Simulation summary

Formula	Symmetry	Theory	Arsenic electric field gradient (V_zz) [×10²¹ V/m²]	EFG asymmetry parameter η at the As site	Size of the As NMR quadrupolar coupling C_Q [MHz]	As NQR frequency ν_NQR (highest line) [MHz]
Ra3As2S8	P-3m1, no. 164	r2SCAN+rVV10	-0.64	0.00	4.84	2.42